First-principles data

Calculations on RuN₃Cl₂ (#12) with r²SCAN+rVV10 yield a frequency of the highest optical mode at q = 0 neglecting LO–TO splitting of 2274 cm⁻¹, a position of the strongest Raman peak between 120 and 400 cm⁻¹ of 133 cm⁻¹, a differential Raman cross-section per unit volume of the most intense peak between 120 and 400 cm⁻¹ of 706.1 10⁻⁹ per cm and steradian, a peak area of the strongest Raman mode in the 120–400 cm⁻¹ region normalized to the area of the entire spectrum of 21 % and a total Raman scattering efficiency in the 120–400 cm⁻¹ range (excluding LO modes) of 1246.2 10⁻⁹ per cm and steradian.
With the Bethe-Salpeter equation for an X-ray absorption spectrum (on r²SCAN's bands), we obtain for body-centered cubic SF₆ a BSE absorption cross-section at the first S K-edge peak of 2.20 Mb.